Simulation summary

Compound & Space group & Case & Theory & Result \\
\hline
CoTeCl & P-1 & on the lattice of CoSeCl & HSE06 hybrid DFT & calculated smallest direct gap 1.980 eV \\
monoclinic Be2Cd2Se3Te & C2 & - & PET-MAD-S 1.6+D3(BJ) (machine-learned potential) & shear modulus (Hill average) 28.10 GPa; Young's modulus (Hill average) 72.77 GPa; Poisson's ratio (Hill average) 0.295; longitudinal speed of sound in a polycrystal 4.208 km/s; transverse speed of sound in a polycrystal 2.270 km/s; elastic Debye temperature 264.8 K \\
triclinic PbCd2ZnSe4 & P1 & 54% unlike-species pairs, P1 ordering & DFT (PBEsol) & energy relative to the Cm order with 46% unlike pairs -14.14 meV/atom \\
trigonal WNb2S3Se3 & P3m1 & - & r2SCAN+rVV10 & density of states within about 0.2 eV of the Fermi level 0.534 states/eV per atom \\